First-principles data

With HSE06, we obtain for Ta replacing Hf complexed with S replacing O in monoclinic HfO2 (P2_1/c) (charge 0, spin 1/2, on the O site with 3 Hf at a mean 2.08 Å, about C1 symmetry, nucleus: O with 1 Ta at 2.11 Å and 3 Hf at 2.14 to 2.25 Å, 2.11 Å from the atom with the most spin) (remark: the sign means little, as η is near 1) an electric quadrupole interaction constant eQV_zz/h of O-17 of -0.84 MHz and an asymmetry of the EFG tensor of 0.96.
With r²SCAN on HSE06 geometries, we obtain for B on Si's site next to S on O's site in α-quartz SiO2 (P3221) (charge 0, spin 1/2, about C1 symmetry, nucleus: O with 2 Si at 1.61 to 1.62 Å, 2.96 Å from the atom with the most spin) an electric quadrupole interaction constant eQV_zz/h of O-17 of -4.91 MHz and a net spin within the atom's Voronoi cell of 0.023 electrons.
With r²SCAN on HSE06 geometries, we obtain for Sc on Mg's site next to a vacancy of Mg in MgO (Fm-3m) (charge +2, spin 3/2, about C2v symmetry, nucleus: O with 6 Mg at 2.08 to 2.13 Å, 2.95 Å from the atom with the most spin, mean of 4 alike) an electric quadrupole interaction constant eQV_zz/h of O-17 of -0.56 MHz and a net spin within the atom's Voronoi cell of 0.031 electrons.
With r²SCAN on HSE06 geometries, we obtain for Ru replacing Sn in rutile SnO2 (charge 0, spin 1, about D2h symmetry, nucleus: O with 1 Ru at 1.99 Å and 2 Sn at 2.10 Å, 1.99 Å from the atom with the most spin, mean of 2 alike) an electric quadrupole interaction constant eQV_zz/h of O-17 of 6.14 MHz and a net spin within the atom's Voronoi cell of 0.099 electrons.
Calculations on N on O's site next to Si on Ge's site in rutile GeO2 (P42/mnm) (charge 0, spin 1/2, about C2v symmetry, nucleus: O with 3 Ge at 1.87 to 1.90 Å, 2.88 Å from the atom with the most spin, mean of 2 alike) with r²SCAN on HSE06 geometries yield an electric quadrupole interaction constant eQV_zz/h of O-17 of 7.62 MHz and a net spin within the atom's Voronoi cell of -0.004 electrons.
Calculations on Ir replacing Zr in monoclinic ZrO2 (charge 0, spin 1/2, about C1 symmetry, nucleus: O with 3 Zr at 2.08 to 2.15 Å, 2.77 Å from the atom with the most spin) with r²SCAN on HSE06 geometries yield an electric quadrupole interaction constant eQV_zz/h of O-17 of 1.27 MHz and a net spin within the atom's Voronoi cell of 0.046 electrons.
Calculations on Ta replacing Ga in beta-Ga2O3 (C2/m) (charge +1, spin 1/2, on the Ga site with 6 O at a mean 2.00 Å, about Cs symmetry, nucleus: O with 3 Ga at 1.89 to 2.08 Å and 1 Ta at 2.14 Å, 2.14 Å from the atom with the most spin, mean of 2 alike) with r²SCAN on HSE06 geometries (remark: sensitive to the k-mesh) yield an electric quadrupole interaction constant eQV_zz/h of O-17 of -2.34 MHz and a net spin within the atom's Voronoi cell of 0.038 electrons.
With r²SCAN on HSE06 geometries, we obtain for Cu on Y's site in cubic Y2O3 (Ia-3) (charge 0, spin 1, on the Y site with 6 O at a mean 2.28 Å, about S6 symmetry, nucleus: O with 1 Cu at 2.13 Å and 3 Y at 2.28 to 2.32 Å, 2.13 Å from the atom with the most spin, mean of 6 alike) an electric quadrupole interaction constant eQV_zz/h of O-17 of -4.79 MHz and a net spin within the atom's Voronoi cell of 0.168 electrons.
Calculations on Ca on Al's site next to Ge on Al's site in alpha-Al2O3 (R-3c) (charge +1, spin 1/2, about C1 symmetry, nucleus: O with 4 Al at 1.87 to 2.18 Å and 1 O at 2.12 Å, with the most spin) with r²SCAN on HSE06 geometries yield an electric quadrupole interaction constant eQV_zz/h of O-17 of -7.31 MHz and a net spin within the atom's Voronoi cell of 0.446 electrons.
Calculations on Fe replacing Hf in hafnon (HfSiO4) (charge 0, spin 3, about C1 symmetry, nucleus: O with 1 Si at 1.67 Å and 1 Hf at 2.14 Å, 2.8 Å from the atom with the most spin) with r²SCAN on HSE06 geometries (remark: the ground state is unsure) yield an electric quadrupole interaction constant eQV_zz/h of O-17 of -9.75 MHz and a net spin within the atom's Voronoi cell of 0.608 electrons.
Calculations on Y replacing Zr complexed with N replacing O in ordered Hf0.5Zr0.5O2 (Pc) (polar orthorhombic phase, Hf and Zr in alternate (001) planes, charge +1, spin 1/2, on the O site with 2 Hf and 1 Zr at a mean 2.11 Å, about C1 symmetry, nucleus: O with 2 Zr at 2.04 to 2.12 Å and 1 Hf at 2.20 Å, 2.61 Å from the atom with the most spin) with r²SCAN on HSE06 geometries yield an electric quadrupole interaction constant eQV_zz/h of O-17 of 1.27 MHz and a net spin within the atom's Voronoi cell of 0.033 electrons.
Calculations on F replacing O complexed with F replacing O in ZrSiO4 (I4_1/amd) (charge +1, spin 1/2, about C2 symmetry, nucleus: O with 1 Si at 1.61 Å and 2 Zr at 2.14 to 2.20 Å, 2.14 Å from the atom with the most spin, mean of 2 alike) with DD-PBE0 on HSE06 geometries (remark: this charge is never the stable one; the sign means little, as η is near 1) yield an electric quadrupole interaction constant eQV_zz/h of O-17 of -2.86 MHz.